Calculated properties

Calculations on a surface O atom (bonded to Ga, and to Ta of the adsorbate; 0.4 Å above the adsorbate-free surface's top heavy atom) beside intact adsorbed Ta(NMe2)5 on pristine am-InGaZnO$_4$ surface (surface coverage 0.86 nm⁻²) with r2SCAN ΔSCF on r2SCAN+rVV10 geometries (remark: its lab check passed, but had no case like this; one small patch, and a learned potential made the glass; partly dissociated, with a bond stretched by over 18%; at best metastable, as a reacted form is lower; a bond of the surface opens) yield an O 1s core-electron binding energy (CEBE) from the adsorbate-free substrate's vacuum level on a scale anchored to one measured line of 535.88 eV, an O 1s relative binding energy (substrate line set to zero) of -0.16 eV, an initial-state term of ΔE$_B$(O 1s) relative to the substrate line of -0.21 eV and an O 1s final-state shift vs. the substrate line of 0.05 eV. Calculations on the aqueous cleavage of the Si-C bond of Si(OH)3-C2H5 (a cluster model of a low-k film, as made or after a plasma) by water (3 further explicit waters, in pure water, dissociative path) with ωB97M-V/C-PCM//B3LYP-D4 (remark: this method missed its lab check; no saddle was found, so a constrained structure stands in for it) yield a Gibbs free energy of TS2 (Si–O bond formation) relative to the separated reactants at 25 °C of 139.1 kJ/mol. Calculations on slip by 1/2[1-10] on (111) in InP (space group F-43m) (in the shuffle set, with 2×10²⁰ free electrons per cm³) with LDA on r2SCAN geometries (remark: not checked against measurements) yield a γ$_{usf}$ with in-plane atomic positions held fixed and relaxation along the plane normal of 893 mJ/m². Calculations on F$_\text{i}$ migration in titanium disilicide (TiSi$_2$) (space group Cmcm) with PBEsol on rescaled r2SCAN geometries (remark: not checked against measurements) yield a classical (010) in-plane migration barrier (no ZPE) of 0.39 eV and an E$_m$ in the (010) plane (incl. r2SCAN ZPE) of 0.38 eV. With B2GP-PLYP-D3(BJ)//ωB97X-D3(BJ), we obtain for dissociative electron attachment to gas-phase OsBr$_3$ yielding Br⁻ and OsBr$_2$ (remark: not checked against measurements) a thermochemical threshold at 0 K of -0.52 eV. Calculations on the gas-phase reaction AlCl2(NHtBu) → AlCl2(NH2) + Me2C=CH2 with ωB97M(2)//PBE0-D3(BJ) (remark: not checked against measurements) yield a Δ‡H at 298 K (one step) of 305.9 kJ/mol. With r2SCAN+rVV10, we obtain for the reaction O-[C4H12NSi]* + HfI4 → O-HfI3* + [C4H12NSi]I at a full inhibitor layer of bis(dimethylamino)dimethylsilane (bound by SiMe2(NMe2)2 + H* → SiC4H12N* + C2H7N; 2.1 per nm²) on amorphous SiO$_2$ film surface with an areal OH density of 4.1/nm² (1.45 nm² periodic slab model) (remark: not checked against measurements; one patch of a glass that a learned potential made; the slab has a lower form) an apparent activation energy relative to the separated reactants of 1.05 eV, an activation energy E$_a$ referenced to the adsorbed state of 1.70 eV, a reaction energy from the separated reactants to the adsorbed products of 0.62 eV and an overall reaction energy, separated reactants to separated products of 0.15 eV. With DFT (r2SCAN), we obtain for extra H atom at an interstitial site near the amorphous Al$_2$O$_3$/amorphous InGaZn$_4$O$_7$ interface (amorphous InGaZn$_4$O$_7$ layer, 1.2 Å away from interface 1, bonded to 1 oxygen when the charge is +1 and to 1 indium when it is -1) (remark: one site in one model; one charge is only metastable; its depth differs with its charge; the same calculation in HSE06 missed its lab check) a Fermi level above the amorphous InGaZn$_4$O$_7$ VBM at which charge states +1 and 0 have equal formation energy of 4.02 eV and a Fermi level above the amorphous InGaZn$_4$O$_7$ VBM at which charge states +1 and -1 have equal formation energy of 2.45 eV. Calculations on the gas-phase ion-pair formation e⁻ + AuCl(NH3) → Au(NH3)⁺ + Cl⁻ + e⁻ with r2SCAN-D4//ωB97X-D3(BJ) (remark: not checked against measurements) yield a thermochemical threshold at 0 K of 7.83 eV. With DFT (PBEsol), we obtain for polar orthorhombic (Pca21) HfO2 with Ba on 3.12% of the cation sites and compensating vacancies on 1.56% of the O sites ((111) film at +2% biaxial strain, one quasi-random Hf31BaO63 cell, uniform polarization reversal through the tetragonal structure) (remark: not checked against measurements; the tetragonal structure is no minimum here, so the path may pass by others) a ferroelectric switching barrier of 52.2 meV per formula unit, an energy offset of the reversed-polarization state from the starting state, without dopant migration of 31.0 meV per formula unit and a P$_s$ = ΔP/2 along the c axis of 43.4 μC/cm2. With optB88-vdW//rev-vdW-DF2, we obtain for the reaction Ti(N(CH3)2)2(NH)* + H* → Ti(N(CH3)2)(NH)* + HN(CH3)2* on N/Ti-terminated TiN(100) (remark: this method puts whole depositions too far uphill) a reaction energy relative to isolated adsorbed species, without coadsorbate interactions of 0.72 eV. Calculations on a two-atom system of uncharged Fe and Bi in free space (lowest state found, φ defined by V(r) = (Z_1Z_2e²/4πε_0r)φ(r)) with scalar-relativistic r2SCAN (remark: not checked against measurements) yield a V(r)/[Z₁Z₂e²/(4πε₀r)] at a separation of 0.8 Å of 0.0126 and a V(r)/[Z₁Z₂e²/(4πε₀r)] at a separation of 0.9 Å of 0.00883. With r2SCAN-D4//ωB97X-D3(BJ), we obtain for the reaction NHCl(g) + e⁻ → NCl⁻(g) + H(g) (remark: not checked against measurements) a thermochemical threshold at 0 K of 2.63 eV. With r2SCAN+rVV10, we obtain for O$_3$(ads) on clean Pt(111) (coverage 0.94 × 10¹⁴ cm⁻², molecular state) (remark: at best metastable, as a reacted form is lower in r2SCAN+rVV10) a total Bader charge summed over the adsorbate atoms, net of nuclear charge of -0.69 e and an adsorption-induced work function change of 0.31 eV. Calculations on the reaction Ta(NH3)F5* → TaF5* + NH3* on N-terminated ε-TaN(10-11) with RPBE//rev-vdW-DF2 (remark: the barrier may be far too high, as the path may not begin at the reactant's lowest pose) yield an activation energy from the adsorbed reactant of 1.15 eV. With LDA on r2SCAN+rVV10 geometries, we obtain for Y substituting for Hf paired with an O vacancy at the 180° domain wall on (100) in polar orthorhombic (Pca2₁) HfO$_2$ (with the tetragonal pattern reversed and the polar layers in register, charge +1, defect at (0, 0, 0) and (0.25, -0.25, -0.25) of the non-polar parent's cell, 3-fold O site, one defect per 51 Å² of wall, wall moving with oxygen crossing the cation plane) (remark: not checked against measurements) a clean-wall barrier for an equal wall area of 0.124 eV. Calculations on the reaction Mo(CO)6 → Mo(CO)5* + CO at a full inhibitor layer of ethanol (bound by EtOH + OH* → C2H5O* + H2O; 5.4 per nm²), less one molecule per cell, on amorphous Al$_2$O$_3$ film surface with an areal OH density of 7.2/nm² (1.11 nm² periodic slab model) with r2SCAN+rVV10 (remark: not checked against measurements; one patch of a glass that a learned potential made; the slab has a lower form) yield a reaction energy from the separated reactants to the adsorbed products of 1.94 eV. Calculations on an extra H atom in amorphous WSi2 (mean over cells) with DFT (r2SCAN) (remark: not checked against measurements; a cell of the glass isn't fully settled; a learned potential made the glass) yield a zero-point correction to the solution energy at the most stable site (from H2 gas) of 0.05 eV. Calculations on a short-circuited Mo(110)/ZrO$_2$(001)/Mo(110) capacitor with a polar Pca2_1 film (monodomain film of 6 cation layers, body-centered cubic molybdenum strained to match it, abrupt interfaces, cubic fluorite as the nonpolar reference) with r2SCAN+rVV10 (remark: not checked against measurements) yield a bulk value of the average out-of-plane cation–anion polar shift of 0.29 Å. Calculations on wurtzite-type GaN with zinc substituted on 12.5% and molybdenum on 4.17% of the cation sites (no applied stress, one SQS realization with cell contents Ga$_{40}$Zn$_6$Mo$_2$N$_{48}$) with DFT (r2SCAN) (remark: not checked against measurements) yield an electromechanical coupling factor kt² of 1.3 %. With DFT (PBEsol), we obtain for w-AlN:Y with Y at 33.3% of cation sites ((0001) epitaxial film, +3% biaxial strain, alloy modeled by one Al$_{32}$Y$_{16}$N$_{48}$ SQS) (remark: the same calculation in r2SCAN+rVV10 missed its lab check) an electromechanical coupling factor kt² of 22.5 %. Calculations on a C atom (bonded to H, O and C, and to 2 Mo of the surface) of intact adsorbed butanal on Mo(110), with half a layer of O in threefold hollows (2×1) (coverage 0.89 per nm²) with PBEsol ΔSCF on r2SCAN+rVV10 geometries (remark: its lab check passed, but had no case like this) yield a BE(C 1s) relative to the Fermi edge with single-line experimental calibration of 285.05 eV. Calculations on an oxygen interstitial defect in ditantalum nitride (Ta$_2$N) (space group P$\bar{3}$1m) (minimum-energy position, for H$_2$O decomposing to dissolved O and free H$_2$) with r2SCAN+rVV10 on rescaled r2SCAN geometries (remark: not checked against measurements) yield a heat of solution without zero-point correction of 0.56 eV and a heat of solution with the ZPE correction calculated in r2SCAN of 0.33 eV. With DFT (r2SCAN), we obtain for the fluorine-vacancy pair (F$_\text{C}$–V$_\text{Si}$) in 4H-silicon carbide (Si at the h site, C at the k site, total moment 1 μB for q = -2 and 0 μB for q = -3, metastable geometry for q = -3) (remark: such barriers missed their lab check, and real ones can be far lower) a classical thermal barrier for electron capture from the 1D configuration-coordinate model, starting charge state -2 of 0.05 eV and a Marcus barrier for electron capture in charge state -2 of 0.04 eV. With PBEsol ΔSCF on r2SCAN geometries, we obtain for the boron-oxygen pair (B$_\text{Si}$–O$_\text{N}$) in β-silicon nitride (space group P6$_3$/m) (charge 0, on the N site with 3 Si at 1.73 Å, atom: Si with 1 O at 1.65 Å and 3 N at 1.73 Å, 1.6 Å from the defect) (remark: such values missed their lab check; the frozen core may make Si's shifts 10 to 20% too large) a Si 2p core-level binding energy shift from the defect-free crystal of 0.28 eV. Calculations on Ca$_\text{i}$ migration in monoclinic zirconia (path: the lowest for long-range travel within one plane, charge +2) with DFT (PBEsol) (remark: a rival form or path lies close; not checked against measurements) yield an activation volume for migration (positive when the barrier increases with pressure) of 6.4 Å³, a ∂E$_m$/∂ε$_{biax}$ in the (001) plane, tensile strain positive of -3 meV/% and a slope of the hopping barrier versus tensile strain for uniaxial loading along [100] of -10 meV/%. With PBE0-D3(BJ)//ωB97X-D3(BJ), we obtain for the gas-phase dissociative ionization e⁻ + ZnMe(iPr) → ZnMe + iPr⁺ + 2 e⁻ (remark: not checked against measurements) a thermochemical threshold at 0 K of 9.87 eV. With r2SCAN on HSE06 geometries, we obtain for interstitial Os in diamond cubic Si (space group Fd-3m) (charge +1, spin 1/2, about D2d symmetry, nucleus: Si with 4 Si at 2.33 to 2.39 Å and 1 Os at 2.46 Å, 2.46 Å from the atom with the most spin, mean of 4 alike) (remark: sensitive to the k-mesh) a Voronoi atomic spin population ρ of 0.077 electrons. Calculations on the reaction Y-O + H2O → Y-OH + H-O of one molecule with one Y-O bond in amorphous Y2O3 (mean over 3 typical bonds) with rev-vdW-DF2 on r2SCAN+rVV10 geometries (remark: the same calculation in r2SCAN+rVV10 missed its lab check on reaction energies; a learned potential made the glass; the search is unsure in glasses with a metal; many such bonds gave no path; at some sites the attacked bond doesn't fully break) yield an E(product) − E(empty glass) − E(free molecule) of -0.59 eV. With rev-vdW-DF2, we obtain for the elementary step CH$_3$C(CH$_2$)NH* + * → CH$_3$C(CH$_2$)N* + H* on Cu(111) a N–H distance in the transition state, breaking bond of 1.61 Å, a magnitude of the imaginary frequency at the transition state in the rigid-slab approximation of 1103 cm⁻¹, a net QTAIM charge on the adsorbate in the transition state of -0.68 e and a ZPE difference between transition state and initial state of -0.23 eV. With DFT (r2SCAN), we obtain for Al substituting for Co at the coincidence interface of Si-terminated CoSi2(111) with Ru(0001) (substituting on the most open Co site, one solute atom per 0.86 nm², matched at 7:13 surface cells, rotated by 5.2°, Ru strained by 2% and 2%) (remark: not checked against measurements; an idealized interface, with no sites tried inside the Ru) a segregation energy relative to a substitutional site in bulk CoSi$_2$ (negative = favorable segregation) of -1.86 eV. Calculations on gaseous MoCl(NCMe) (name: (acetonitrile)chloromolybdenum) with binary-encounter-Bethe (BEB) theory on Hartree-Fock orbitals with an ωB97M-V threshold (remark: not checked against measurements; Hartree-Fock's electronic state may differ from DFT's; a ground state's spin is unsure) yield an electron-impact ionisation rate coefficient for Maxwellian electrons at kT = 2 eV of 1.1e-15 m³/s, an electron-impact ionisation rate coefficient for Maxwellian electrons at kT = 3 eV of 6.4e-15 m³/s, an electron-impact ionisation rate coefficient for Maxwellian electrons at kT = 5 eV of 3.1e-14 m³/s and an electron-impact ionisation rate coefficient for Maxwellian electrons at kT = 10 eV of 1.3e-13 m³/s.